HISS run on an O vacancy with added N near the interface of amorphous Al2O3 on amorphous InGaZnO4, 5.1 Å into the amorphous Al2O3 from interface 1 (remark: one site in one model; a nearby site is lower; a lower state of another sort isn't counted; a lower structure may be missing; not checked against measurements) finished: defect passivation energy, N2 molecule reference, mid-gap Fermi level of amorphous InGaZnO4 (negative = energy released) = 2.83 eV, energy change on passivation from NH3, evolving 3/2 H2, with the Fermi level at midgap of amorphous InGaZnO4 (exothermic < 0) = 4.06 eV
HISS run on oxygen-vacancy–nitrogen complex near the interface of an amorphous SiO2 film on amorphous InGaZnO4, 6.4 Å into the amorphous InGaZnO4 from interface 1 (remark: one site in one model; a nearby site is lower; a lower state of another sort isn't counted; a lower structure may be missing; includes a wider rearrangement of the stack; an unsure charge correction; not checked against measurements) finished: defect passivation energy, N2 molecule reference, mid-gap Fermi level of amorphous InGaZnO4 (negative = energy released) = -0.66 eV, energy change on passivation from NH3, evolving 3/2 H2, with the Fermi level at midgap of amorphous InGaZnO4 (exothermic < 0) = 0.56 eV
HISS run on an O vacancy with added N near the interface of amorphous HfO2 on amorphous InGa3Zn2O8, 1.0 Å into the amorphous HfO2 from interface 1 (remark: one site in one model; includes a wider rearrangement of the stack; a lower structure may be missing; not checked against measurements) finished: defect passivation energy, N2 molecule reference, mid-gap Fermi level of amorphous InGa3Zn2O8 (negative = energy released) = 1.25 eV, energy change on passivation from NH3, evolving 3/2 H2, with the Fermi level at midgap of amorphous InGa3Zn2O8 (exothermic < 0) = 2.47 eV
r2SCAN meta-GGA run on oxygen-vacancy–nitrogen complex near the interface of an amorphous HfO2 film on amorphous In3GaZn2O8, 0.1 Å into the amorphous HfO2 from interface 1 (remark: one site in one model; a lower structure may be missing; includes a wider rearrangement of the stack; not checked against measurements) finished: defect passivation energy, N2 molecule reference, mid-gap Fermi level of amorphous In3GaZn2O8 (negative = energy released) = 2.89 eV, energy change on passivation from NH3, evolving 3/2 H2, with the Fermi level at midgap of amorphous In3GaZn2O8 (exothermic < 0) = 3.88 eV
HISS run on an O vacancy with added N near the interface of amorphous Al2O3 on bixbyite In2O3(001), 1.2 Å into the amorphous Al2O3 from interface 1 (remark: one site in one model; a lower structure may be missing; not checked against measurements) finished: ΔE_r (exothermic if negative) for passivation with N2 molecules as the atom source or sink, at ε_F = midgap of In2O3 (bixbyite) = 3.55 eV, passivation reaction energy (negative if exothermic) from NH3, releasing 3/2 H2 (Fermi level at mid-gap of bixbyite In2O3) = 4.78 eV